First-principles data

Task: estimate the r2SCAN+U shifted to the HSE06 gap result for Mn₄SnO₈ [C2/m].
Answer: principal refractive index at 589 nm (axis nearly normal to the ab plane) 2.02, refractive index at 589 nm in a direction 8° from the a axis 2.11 and refractive index for 589 nm light polarised at an angle of 4° to the b-axis 2.35

Q: What does r2SCAN shifted to the HSE06 gap+SOC give for K₃ScU₂O₉ [P-3m1]?
A: The ordinary refractive index at 589 nm is 2.09 and the real part of the refractive index for E ∥ c at 589 nm is 2.11.

Q: What does r2SCAN+rVV10 shifted to the HSE06 gap give for Fr₂KTaTe₄ [I-42m]?
A: The ordinary refractive index at 589 nm is 2.78 and the real part of the refractive index for E ∥ c at 589 nm is 2.61.

Task: estimate the r2SCAN shifted to the HSE06 gap result for K₂S₂O₅ [P2₁/m].
Answer: principal refractive index at 589 nm (axis nearly normal to the ab plane) 1.57, index of refraction along b at a wavelength of 589 nm 1.64 and refractive index at 589 nm in a direction 5° from the a axis 1.75